DFT results

With optB88-vdW//r²SCAN+rVV10, we obtain for the reaction O-H* + MoO2Cl2 → O-MoO2Cl* + HCl at a full inhibitor layer of trimethoxy(propyl)silane (bound by Si(nPr)(OMe)3 + H* → SiC5H13O2* + CH4O; 0.7 per nm²) on methylated amorphous SiO2 (a model of SiOCH), with 2.8 Si-CH3 and 1.4 OH per nm² (1.45 nm² cell) (remark: not checked against measurements; one patch of a glass that a learned potential made; the slab may have a lower form) a transition-state energy relative to the separated reactants of 0.47 eV, an activation barrier from the adsorbed state of 1.03 eV, a reaction energy from the separated reactants to the adsorbed products of -0.21 eV and a ΔE_rxn (separated reactants → separated products) of 0.21 eV.
With rev-vdW-DF2//r²SCAN+rVV10, we obtain for the reaction Ta(NMe2)5 → C10H29N5Ta* + H* (by C-H scission; Ta(NMe2)5 = pentakis(dimethylamido)tantalum) at a full inhibitor layer of acetic acid (bound by AcOH → C2H3O2* + ½ H2; 7.6 per nm²) on bare Ru(0001) (1.57 nm² cell) (remark: not checked against measurements; from a constrained structure, not a true saddle; the inhibitors move aside, over an unknown barrier) a transition-state energy relative to the separated reactants of 4.58 eV, an activation barrier from the adsorbed state of 5.11 eV and a shift of the transition-state energy by the inhibitor, inhibited less uninhibited surface, each at its best site of 6.04 eV.